Relaxed structures from a DFT study of a free-standing (101) film of 6 cation layers cut from polar orthorhombic (Pca21) HfO2; polar axis c, with 1 × (OH⁻ added on the positive face and H⁺ added on the negative face) per 36 Å² cell

They can include metastable forms, forms that only their symmetry keeps from distorting, and reference structures, such as a clean host or a free molecule. Many lattices were held, and may come from another functional. Learned potentials proposed many of the starting structures, and made any amorphous part.

A film (2 H, 12 Hf and 25 O atoms), relaxed in r2SCAN+rVV10:
39
Lattice="5.0147 0 0 0 7.2581 0 0 0 25.2" pbc="T T F"
H 4.471 1.932 7
O 0.425 1.928 7.072
O 1.854 5.611 7.63
O 2.646 2.047 8.117
Hf 1.317 3.731 8.057
Hf 1.293 0.282 8.231
O 4.475 4.002 8.658
O 4.61 6.756 8.689
Hf 3.713 2.367 9.84
O 2.123 3.967 9.88
O 2.385 7.243 9.902
O 0.526 1.627 9.974
Hf 3.648 5.575 9.97
O 4.464 4.025 11.127
Hf 1.319 0.333 11.645
O 2.758 1.998 11.637
O 4.563 6.621 11.605
O 2.229 5.575 11.779
Hf 1.302 3.683 11.877
O 0.412 1.977 12.681
Hf 3.667 5.667 13.316
O 2.322 0.158 13.462
Hf 3.658 1.768 13.636
O 2.709 3.66 13.57
O 0.39 4.649 13.579
O 4.67 0.03 14.361
Hf 1.361 3.759 15.219
O 2.7 5.542 15.239
O 4.618 2.721 15.342
O 2.304 1.779 15.382
Hf 1.283 7.207 15.582
O 0.371 5.385 16.251
Hf 3.699 1.89 16.978
Hf 3.599 5.307 17.05
O 0.344 0.868 17.082
O 2.342 3.698 17.073
O 2.87 7.159 17.301
O 4.512 3.546 18.134
H 0.465 3.528 18.2
